Computed values

crystal, space group, case, theory, remark, result
InGaZnO4 in the amorphous phase, -, "O atom (bonded to 2 In and 1 Zn; 2.83 Å from the defect) at an O vacancy holding one H (charge -1; as H on metal; the missing O was bonded to 2 In, 1 Ga and 1 Zn; nearest metals In at 1.8 Å, Zn at 1.9 Å, Ga at 2.3 Å, In at 2.6 Å and Zn at 3.0 Å)", LAK on r2SCAN geometries, "such values missed their lab check; a learned potential made the glass; it may ionize in a larger cell; metals trap two of the electrons, and in HSE06 such forms are almost never as stable as charge +1", quadrupole coupling C_Q of ¹⁷O 4.50 MHz
adsorbate-free Ta(110), -, "surface Ta atom (bonded to H and 10 Ta, and to N of the adsorbate; 0.1 Å above the adsorbate-free surface's top heavy atom) beside reacted SiMe2(NMe2)2 (split into C4H12NSi (on Ta), C2H5N (on Ta) and H (on Ta)), surface coverage 0.81 nm⁻²", PBEsol ΔSCF on r2SCAN+rVV10 geometries, "its lab check passed, but had no case like this; other products may be lower", "core-level Ta 4f7/2 binding energy (from the Fermi level, calibrated to one measured line) 22.17 eV; core-level Ta 4f7/2 binding-energy shift (relative to the substrate's own line) 0.61 eV"
peracetic acid oxidation of the Ge–Ge bond of the Ge model cluster GeH2(GeH3)–GeH3 in water, -, "etchant conc. 1 M, single-step oxidation, 3 added explicit H₂O", LC-ωPBE-D3(BJ)/SMD//B3LYP-D4, this method missed its lab check, "Gibbs energy of the transition state relative to the separated reactants (2 Ge-O bonds form, Ge-Ge breaks, O-O breaks and H transfer, 25 °C) 172.4 kJ/mol"
monoclinic HfO2, -, "Ca–vacancy defect pair (Ca_Hf–V_O), charge -1, spin 1/2, on the O site with 3 Hf at a mean 2.08 Å, about C1 symmetry, nucleus: Ca with 6 O at 2.18 to 2.35 Å, part of the defect, 4.01 Å from the atom with the most spin", HSE06 hybrid DFT, -, quadrupole coupling eQVzz/h of ⁴³Ca -4.81 MHz; field-gradient asymmetry η 0.53; net spin on the atom (in its Voronoi cell) 0.124 electrons; net s spin on the atom (in its PAW sphere) 0.009 electrons; net p spin on the atom (in its PAW sphere) 0.004 electrons; net d spin on the atom (in its PAW sphere) 0.018 electrons
"hydrogenated amorphous silicon, with 10% H (modelled as H12Si108)", -, "one Xe atom, at one cell's lowest site, centred 2.34 Å from the nearest atom of the undisturbed glass, closest contact Xe to H 2.60 Å", PBE0-D3(BJ) on r2SCAN+rVV10 geometries, not checked against measurements; a learned potential made the glass, "solution energy (from the free gas, negative if bound) 0.16 eV"
the reaction RhCl(CO)2* + O* → RhCl(CO)* + CO2* on Rh(211) precovered with 7.5 O per nm², -, 1.07 nm² cell, optB88-vdW//rev-vdW-DF2, "the same calculation in rev-vdW-DF2 missed its lab check on clean surfaces' barriers; the layer rearranges into a higher form than its reference, and a lower one may exist; the barrier may be too high, as the path starts above the reactants' lowest state; the barrier may be too low, as DFT didn't follow the whole path", activation barrier from the separately adsorbed reactants 1.73 eV
amorphous Al2O3 bearing 7.2 fluorine atoms per square nanometer, -, "Cl atom (bonded to Ta, and to Al of the surface; Cl-Ta 2.72 Å, Cl-surface Al 2.31 Å) of intact adsorbed TaCl5, surface coverage 0.90 nm⁻²", HSE06 ΔSCF on r2SCAN+rVV10 geometries, "not checked against measurements; one small patch, and a learned potential made the glass; the surface is metastable, as it has a lower form; a bond of the surface opens", "core-level Cl 2p3/2 binding-energy shift (relative to Cl bonded to Ta in gaseous TaCl5, a mean over 5 such atoms) -0.65 eV"
normal Al-O bond in the near-interface region of Al2O3 on cation-terminated In0.5Ga0.5As(001), -, "1.3 Å into the amorphous Al2O3 from interface 1, the upper cation-terminated (001) face of In0.5Ga0.5As against Al2O3, total charge 0, reaction: among the atoms of Al-O + HCl, a step that breaks In-Cl, O-Al, Al-O and O-H and forms As-In, O-H, Al-O and Al-Cl", RPBE, one path at one site in one model; an end point may not be fully relaxed; the path dips below its end; not checked against measurements, reaction energy (final less initial state) 1.62 eV
anatase-phase TiO2 doped with 1 Ti-site and 1 interstitial Zn per 16-formula-unit cell, -, "minimum-energy arrangement among those tried, cell and ions relaxed to zero stress, Pmm2", r2SCAN+rVV10, not checked against measurements; functionals give different space groups, mean bond length of Zn 2.018 Å; shortest bond of Zn 1.983 Å; effective coordination number of Zn 5.1; mean bond length of Ti 1.946 Å; shortest bond of Ti 1.842 Å; effective coordination number of Ti 5.8
w-AlN, -, "Ca–Zr defect pair (Ca_Al–Zr_Al), charge 0, atom: Zr with 5 N at 2.00 to 2.82 Å, part of the defect", PBEsol ΔSCF on r2SCAN geometries, "such values missed their lab check, which had only other elements", core-level Zr 3d binding-energy shift (relative to Zr on Al's site at charge +1) -0.73 eV
Si-Br bond cleavage in Si(SiH3)3-Br (cluster model of halogen-etched Si) by aqueous HF2⁻, -, "1 M etchant, 3 more waters treated explicitly, associative channel", ωB97M-V/C-PCM//B3LYP-D4, "this method missed its lab check; no saddle was found, so a constrained structure stands in for it", "Gibbs energy of the first transition state relative to the separated reactants (Si-F forms, 25 °C) 21.1 kJ/mol; Gibbs energy of the second transition state relative to the separated reactants (Si-Br breaks, 25 °C) -31.4 kJ/mol"
gas-phase dissociative ionization e⁻ + ZnMe(SiMe3) → ZnMe + SiMe3⁺ + 2 e⁻, -, -, CCSD(T)//ωB97X-D3(BJ), not checked against measurements, thermochemical threshold energy at 0 K 9.27 eV
Co on the Si site at the (114)[1-10] symmetric tilt grain boundary in C11b MoSi2, -, 0.81 nm² per solute atom, r2SCAN meta-GGA, not checked against measurements; the host has moments that may be an artifact; the fracture surfaces are metastable, Rice-Wang change in the work of separation per solute atom (negative if embrittling) (solute at its most stable site on either fracture surface) 1.48 eV; change in the work of separation per area (solute at its most stable site on either fracture surface) 0.29 J/m²; free-surface segregation energy from a substitutional site in bulk MoSi2 (negative if bound) (solute at its most stable site on either fracture surface) -1.21 eV
alpha-quartz GeO2, -, "B interstitial (B_i), minimum-energy geometry along the jump path", r2SCAN meta-GGA, depends on the cell's size; a rival form or path lies close; not checked against measurements, "relaxation volume (charge +3, Fermi level at the valence band top) -11.7 Å³; relaxation volume (charge +3, Fermi level at the conduction band bottom) 8.3 Å³"
the aqueous cleavage of the Si-N bond of Si(NH2)2(OH)-N(SiH3)2 (a cluster model of silicon nitride) by HF with HCl, -, "3 further explicit waters, etchant at 1 mol/L, its parts already together, associative path", ωB97M-V/SMD//B3LYP-D4, this method missed its lab check, electronic energy of the product complex relative to the separated reactants -221.6 kJ/mol
2H-MoTe2, -, Rh-on-Mo substitution (Rh_Mo), HSE06 hybrid DFT, less sure for a partly filled d or f shell, transition level above valence band (+1/0) 0.28 eV; transition level below conduction band (+1/0) 0.93 eV; transition level above valence band (0/-1) 0.71 eV; transition level below conduction band (0/-1) 0.50 eV
"bare, unpassivated (10-10) GaN", -, "O atom (in C5HF6O2; bonded to C, and to Ga of the surface; O-C 1.38 Å, O-surface Ga 1.89 Å) of reacted hexafluoroacetylacetone (enol) (split into C5HF6O2 (on Ga and N) and H (on N)), surface coverage 1.01 nm⁻²", r2SCAN+rVV10, other products may be lower, height above the adsorbate-free surface's top heavy atom 1.5 Å
Ga2O3 in the amorphous phase, -, "Ga atom (bonded to 5 O; 2.94 Å from the defect) at an O vacancy with one H 2.9 Å away (charge -1; as H on metal; the missing O was bonded to 3 Ga; the metals nearest to the vacant site are Ga at 1.3 Å, Ga at 1.6 Å, Ga at 2.6 Å, Ga at 3.5 Å and Ga at 3.5 Å)", r2SCAN meta-GGA, "not checked against measurements; a learned potential made the glass; metals trap two of the electrons; without the cell's charged background, about 0.2 eV higher per unit of positive charge; with the core hole its sign may differ", initial-state Ga 1s binding-energy shift (relative to its element's mean in the defect-free film) -0.24 eV; initial-state Ga 1s binding-energy shift (relative to the same atom without the defect) -0.07 eV
N on Si's site near the interface of pseudomorphic Si0.5Ge0.5 on Si(001), -, "depth in Si = 3.1 Å, relative to interface 1", HISS, one site in one model; one charge is only metastable; the same calculation in HSE06 missed its lab check, transition level above valence band of Si0.5Ge0.5 (+1/0) -0.07 eV
the aqueous cleavage of the Si-P bond of SiH2(OH)-PH2 (a cluster model of phosphorus-doped silicon) by HF with H3O⁺, -, "3 further explicit waters, etchant at 1 mol/L, its parts already together, associative path", ωB97M-V/SMD//B3LYP-D4, this method missed its lab check, "Gibbs energy of the reactant complex relative to the separated reactants (25 °C) 26.7 kJ/mol; Gibbs energy of the first transition state relative to the separated reactants (Si-F forms and 2 H transfers, 25 °C) 52.4 kJ/mol; Gibbs energy of the first intermediate relative to the separated reactants (adduct, 25 °C) 11.5 kJ/mol; Gibbs energy of the second transition state relative to the separated reactants (H transfer, 25 °C) 46.2 kJ/mol; Gibbs energy of the second intermediate relative to the separated reactants (adduct, 25 °C) 8.7 kJ/mol; Gibbs energy of the third intermediate relative to the separated reactants (adduct, 25 °C) -10.8 kJ/mol"
a-Ga-Zn-O (cation ratio Ga:Zn = 1:5), -, "O atom (bonded to 1 Ga and 2 Zn; 2.56 Å from the defect) at interstitial H (charge +1; as a hydroxyl; nearest metals Zn at 2.6 Å, Zn at 2.6 Å, Zn at 2.7 Å, Zn at 3.1 Å and Ga at 3.4 Å)", r2SCAN meta-GGA, "not checked against measurements; a learned potential made the glass; includes a lasting rearrangement of the glass; without the cell's charged background, about 0.2 eV higher per unit of positive charge; with the core hole its sign may differ", initial-state O 1s binding-energy shift (relative to its element's mean in the defect-free film) -0.63 eV; initial-state O 1s binding-energy shift (relative to the same atom without the defect) -0.13 eV
the reaction TaBr5* → TaBr4* + Br* on Si-terminated TaSi2(10-12) precovered with 6.5 I per nm², -, 1.53 nm² cell, optB88-vdW//rev-vdW-DF2, "the same calculation in rev-vdW-DF2 missed its lab check on clean surfaces' barriers; the surface itself rearranges; the layer rearranges into a higher form than its reference, and a lower one may exist; the search may have missed a lower arrangement of the layer; only an estimate, as no saddle converged", energy of the transition state relative to the gas-phase reactant 0.85 eV
CH3CNCH2 on the Ni/Si-terminated NiSi(010) surface (b < a < c setting), -, -, rev-vdW-DF2, -, shortest bond from adsorbate C to surface Si 1.92 Å; shortest bond from adsorbate N to surface Si 1.82 Å; shortest bond from adsorbate C to surface Ni 2.25 Å; C-H bond length within the adsorbate 1.10 Å; longest C-N bond length within the adsorbate 1.46 Å; C-C bond length within the adsorbate 1.51 Å
oxygen vacancy with incorporated sulfur near the interface between amorphous Al2O3 and the amorphous InGaZn4O7 beneath it, -, "a-Al2O3 side of interface 1, d = 0.1 Å", TASK, one site in one model; one charge is only metastable; the glass itself may hold the carrier; the defect moves or rebonds away from this site; its depth differs with its charge; the same calculation in HSE06 missed its lab check, transition level above valence band of amorphous InGaZn4O7 (+6/+4) 0.00 eV; transition level above valence band of amorphous InGaZn4O7 (+6/+2) -0.17 eV
rock-salt PbS, -, C interstitial (C_i), r2SCAN+rVV10, the spin is unsure; a lower state may be missing, "unpaired electrons (charge +4) 0.0; unpaired electrons (charge +1) 1; unpaired electrons (charge -1) 1; local moment on the C atom (charge +1, in its PAW sphere) 0.25 μB; local moment on the C atom (charge -1, in its PAW sphere) 0.20 μB"
InAlP2 (P-4m2) with Be on 6.25% of the Al sites (6.8×10²⁰ cm⁻³), -, "ordered alloy, periodic array of neutral dopants, at the undoped r2SCAN lattice, no spin-orbit coupling", HSE06 on r2SCAN geometries, this method missed its lab check, optical effective mass along c (undoped host with as many holes in rigid bands) 0.710 m_e; optical effective mass perpendicular to c (undoped host with as many holes in rigid bands) 0.606 m_e
exchange reaction ReF6(g) + AlH(CH3)2(g) → ReHF5(g) + Al(CH3)2F(g), -, -, transition-state theory with Eckart tunneling on r2SCAN-D4//ωB97X-D3(BJ), "not checked against measurements; overstated, as the saddle lies below the reactants; strong spin-orbit coupling is left out", "log10 of the rate constant in cm³ molecule⁻¹ s⁻¹ (100 °C, high-pressure limit) -12.3; log10 of the rate constant in cm³ molecule⁻¹ s⁻¹ (200 °C, high-pressure limit) -12.9; log10 of the rate constant in cm³ molecule⁻¹ s⁻¹ (300 °C, high-pressure limit) -13.2; log10 of the rate constant in cm³ molecule⁻¹ s⁻¹ (400 °C, high-pressure limit) -13.4"
monoclinic HfO2(001) on amorphous SiO2, -, Si atom (bonded to 3 O at 1.65 to 1.66 Å and 1 Si at 2.42 Å; 1.4 Å from the defect's centre; 5.2 Å into the amorphous SiO2 from the interface) at an O vacancy (charge 0; 6.2 Å into the amorphous SiO2 from the interface) in a stack, PBEsol ΔSCF on HSE06 geometries, atoms' shifts narrowly missed their lab check; one small model of the interface; the frozen core made Si's shifts 12% too large in test molecules, core-level Si 2p binding-energy shift (relative to the mean line inside the amorphous SiO2 without the defect) -0.48 eV; initial-state part of the Si 2p shift (relative to the mean line inside the amorphous SiO2 without the defect) 0.04 eV; final-state (screening) part of the Si 2p shift (relative to the mean line inside the amorphous SiO2 without the defect) -0.52 eV
"Si(100)-(2×1), with one H on each dimer atom", -, "band of the antisymmetric N-C stretch of CH3 bonded to N (mixed with the rock of CH3 bonded to N; one mode per cell) at the reacting site after the step Si-H* + Mo(NtBu)2(NMe2)2 → Si-Mo(NtBu)2(NMe2)* + HNMe2, 1.2 nm² cell", r2SCAN+rVV10, the product may have lower forms, harmonic wavenumber 1173 cm-1; harmonic wavenumber with D in place of H 1152 cm-1
non-crystalline In–Ga–Zn oxide with [In]:[Ga]:[Zn] = 5:1:3, -, "O atom (bonded to 3 In and 1 Ga; 3.04 Å from the defect) at an O vacancy holding two H (charge +2; as one H on metal and a hydroxyl; the missing O was bonded to 2 In and 2 Zn; nearest metals In at 1.9 Å, Zn at 2.1 Å, Zn at 2.2 Å, In at 2.6 Å and Zn at 3.7 Å)", r2SCAN meta-GGA, "not checked against measurements; a learned potential made the glass; without the cell's charged background, about 0.2 eV higher per unit of positive charge; with the core hole its sign may differ", initial-state O 1s binding-energy shift (relative to its element's mean in the defect-free film) -0.15 eV; initial-state O 1s binding-energy shift (relative to the same atom without the defect) 0.16 eV
3C-SiC, F-43m, "B on C's site next to P on Si's site, 3C polytype, charge +1, spin 1/2, about Cs symmetry, nucleus: C with 4 Si at 1.89 Å, 6.16 Å from the atom with the most spin, mean of 2 alike", r2SCAN on HSE06 geometries, probably depends on the cell's size; in a test radical the isotropic part was over 25% off the all-electron value, isotropic ¹³C hyperfine coupling a 4.92 MHz; axial ¹³C hyperfine coupling b (A∥ = a + 2b) 2.53 MHz
gaseous WOCl4(thf)⁺, -, "doublet, cation of: tetrachlorooxo(tetrahydrofuran)tungsten", ωB97X-D3(BJ), -, Hirshfeld spin population on the lone O on the central W 0.00; lowest Hirshfeld spin population on one Cl atom 0.00; highest Hirshfeld spin population on one Cl atom 0.60; Hirshfeld spin population on the tetrahydrofuran ligand 0.00